First-principles data

With r2SCAN, we obtain for SnCoNa2O4 (C2/m) (remark: doubtful) a hole eff. mass (directional harmonic avg.) of 5.854 mₑ. Calculations on Sb2ScFeO6 (R3m) with SCAN (remark: not the ground state) yield a net spin moment of 0.50 μB per atom. Calculations on the zincblende aluminium nitride(110) surface (18.5 Å film) with r2SCAN (remark: doubtful: it includes the strain energy of another functional's geometry) yield a surface energy per unit area of 2.56 J m-2. Calculations on the (001) surface of α-cristobalite SiO2 (P41212) (5.1 Å film) with PBE yield a computed electronic band gap of 3.49 eV. Experiment gives bulk SiO2 (amorphous, fused silica) a band gap of 8.7 eV. With HSEsol, we obtain for the Zn3SSe2(10-10) surface (P63mc) (10.3 Å film) a computed electronic band gap of 2.71 eV. With r2SCAN+rVV10, we obtain for As substituting for Se (next to 3 Mo) in TiMoSe4 (P-6m2) (25% As) an electronic DOS in a window of about ±0.4 eV centered on the Fermi energy of 0.545 states/eV per atom. With PBE, we obtain for calcium zirconium sulfide (CaZrS3) (Pnma) (remark: doubtful: it includes the strain energy of another functional's geometry) an E_form of -1.84 eV per atom. Calculations on a Ga-for-Ge substitution (site 2 of 2) in ordered Ge2.5Si0.5N4 (I-4) (1 in 10) with HSE06 yield a computed maximum bandgap in the neighbourhood of the Fermi energy of 3.227 eV, a computed HOMO-LUMO energy gap ΔE_HL of 0.000 eV, a net spin magnetisation per cell of 1 μ_B and a max. atomic spin moment m_s of 0.165 μ_B. With optB88-vdW, we obtain for the eta-Sn4Au(001) surface (Ccce) (13.0 Å film) a vacuum work function of 4.24 eV. With rev-vdW-DF2, we obtain for AgCuNiSn (Pm) (remark: doubtful: it includes the strain energy of another functional's geometry) an E_form of 0.03 eV per atom. Calculations on a neutral Mo-on-Se antisite in MoSeTe (P-6m2) (24-atom cell) with rev-vdW-DF2 yield an avg. 1NN radial relaxation around the defect (+ outward, − inward) of -0.086 Å and a maximum host-atom displacement of 0.086 Å. With PBEsol, we obtain for the MoW5(010) surface (Cmmm) (9.0 Å film) (remark: doubtful: it includes the strain energy of another functional's geometry) a surface energy per unit area of 3.56 J m-2. With PBE, we obtain for a Ni-for-Co substitution in Ga5CoY (P4/mmm) (1 in 4) a substitutional energy of -0.06 eV. Calculations on ordered HfSi0.5Ge0.5O4 (P-1) with PBEsol yield an E_form of -2.83 eV per atom. Calculations on the (11-20) surface of Ga2AlP2Sb (P3m1) (8.1 Å film) with PBEsol (remark: doubtful: it includes the strain energy of another functional's geometry) yield a surface energy per unit area of 0.65 J m-2. With PBE, we obtain for a Cl-for-S substitution (site 2 of 3) in hexagonal alpha-dialuminum trisulfide (1 in 18) a computed maximum bandgap in the neighbourhood of the Fermi energy of 3.111 eV and a computed HOMO-LUMO energy gap ΔE_HL of 0.000 eV. In experiments on undoped Al2S3 (P61), the band gap is 4.1 eV. With SevenNet-l3i5 (machine-learned potential), we obtain for a Pb-for-Al substitution (next to 4 As) in ordered AlP0.25As0.75 (Pmm2) (1 in 16) a substitutional energy of 1.63 eV. Calculations on Al2GaScLu4O12 (R3) with MACE-MPA-0 (machine-learned potential) yield a K_0 of 179 GPa. Calculations on the ordered Ca0.5Sr0.5O2(100) surface (I422) (9.7 Å film) with PBE (remark: doubtful: it includes the strain energy of another functional's geometry) yield a surface energy per unit area of 0.89 J m-2. With r2SCAN, we obtain for a neutral H interstitial in hcp Y (P63/mmc) (36-atom cell, from the pure elements) a formation energy E_f of -1.18 eV. Calculations on the ordered MgSn0.5Si0.5N2(100) surface (I-4) (9.4 Å film) with PBE+D3 (remark: doubtful: it includes the strain energy of another functional's geometry) yield a surface energy per unit area of 3.07 J m-2. With PBE+D3, we obtain for the ordered Sn0.5Si0.5O2(100) surface (P-421m) (9.1 Å film) (remark: doubtful: it includes the strain energy of another functional's geometry) a surface energy per unit area of 1.08 J m-2. Calculations on an atomically thin sheet of GaIn5Te2Se4 with PBE (remark: doubtful) yield a valence band maximum below the vacuum level of 5.51 eV. Calculations on InBi2Sb3Te9 (Cm) with PBE+D3(BJ) yield a mean atomic volume of 31.9 Å³/atom. With r2SCAN, we obtain for the monoclinic GaInO3(001) surface (11.9 Å film) a computed lowest direct band-gap energy E_dir of 0.927 eV. As measured, bulk GaInO3 (β-Ga2O3 type, C2/m) has a band gap of 3.3 eV (approximate). Calculations on the 3C-carborundum(110) surface (9.3 Å film, hydrogen-capped) with PBE+D3 yield an E_vac − E_CBM of 3.07 eV. With PBEsol, we obtain for the GaZnPtSr(11-20) surface (R3m) (6.5 Å film) a computed electronic band gap of 0.00 eV. Calculations on Nb3N5 (Cmcm) with SevenNet-0 (machine-learned potential) yield a mean atomic volume of 13.3 Å³/atom. Calculations on SnTi3O8 (C222) with rigid-ion Morse (force field) yield a Debye temperature from elastic constants of 586.9 K. With HSE06+D3(BJ), we obtain for an atomically thin sheet of gallium monosulfide (GaS) a valence band maximum below the vacuum level of 6.72 eV. Calculations on Mg6S2Se3Te (P3m1) with r2SCAN yield a lattice constant a of 4.194 Å and a unit-cell parameter c of 20.53 Å. Calculations on the cristobalite-type germanium(IV) oxide(001) surface (P41212) (9.0 Å film) with LDA yield an E_vac − E_CBM of 6.11 eV.